DFT results

Au₂Si₂Sm in I4/mmm, No. 139; r²SCAN; perceptual lightness L*: 76; redness (a*): 0.00; b*: -1; metric chroma C*_ab: 1